compound & space group & system & method & remark & result \\
\hline
Na$_2$LaCu$_2$Te$_4$(001) slab & C2/m & - & the study of adsorption in HSE06+D4 (starting from r2SCAN+rVV10's structures) & - & H adsorption energy (HSE06+D4) 0.27 eV \\
C1b MnCoSb(111) slab & - & - & r²SCAN & - & surface energy σ 1.4 J m-2 \\
Ba$_2$CuZn & Amm2 & - & r²SCAN & - & ΔH$_f$ -0.1 eV per atom \\
CaZn$_3$Ga(112) slab & I4mm & - & r²SCAN & on the Ga side of (112), next to Ca and Zn & E$_a$(H$_2$* dissociation, r2SCAN) 0.63 eV; H$_2$ dissociation barrier starting from the gas-phase molecule at the r2SCAN level 0.54 eV; E$_{ads}$(dissociated H$_2$, adjacent fragments, r2SCAN) -0.38 eV; E$_{TS}$ for H$_2$ dissociation in r2SCAN 0.54 eV \\
BaAl$_2$Si$_2$ & I4/mmm & - & r²SCAN & - & modulus of elasticity in shear 25 GPa; modulus of elasticity 65 GPa \\
Mn$_3$Ni & P6$_3$/mmc & - & r²SCAN & - & average volume per atom 13 Å^3/atom \\
ThTiO4 & I41/a & (001) surface & r2SCAN+rVV10 & - & surface energy σ 1.3 J m-2 \\
K$_6$Zn$_4$O$_6$(O$_2$) & P-1 & - & r²SCAN & - & ΔH$_f$ -1.4 eV per atom \\
L21 Fe$_2$TaAl & - & - & r²SCAN & - & D$_{calc}$ 10.52 g/cc; decomposition energy ΔE$_d$ (compound minus competing phases) -36 meV/atom; E$_{coh}$ 5.51 eV per atom \\
Na$_2$ZnSiO$_4$ & Pc & - & r2SCAN+rVV10 & - & modulus of elasticity in shear 33 GPa; modulus of elasticity 89 GPa \\
Mg2C & Fm-3m & - & the Wannier-Mott model (on r2SCAN's masses and permittivity) & by the Wannier-Mott model & theoretical exciton binding energy E$_b$ accounted for in the optical band gap 0.03 eV \\
La$_3$Cr$_2$N$_6$ & I4/mmm & - & r2SCAN+rVV10 & - & average volume per atom 13 Å^3/atom \\
Ti2ReB2 & P4/mbm & (201) surface & RPBE & - & O adsorption energy (RPBE) -1.944 eV \\
Ba2SrSc2O6 & I4/mmm & - & r²SCAN & - & average volume per atom 16 Å^3/atom \\
Er2CuAl & Fm-3m & (110) surface & RPBE & - & N adsorption energy (RPBE) -1.37 eV \\
LaPtSi$_2$ & Cmcm & - & r²SCAN & - & modulus of elasticity in shear 65 GPa; modulus of elasticity 166 GPa \\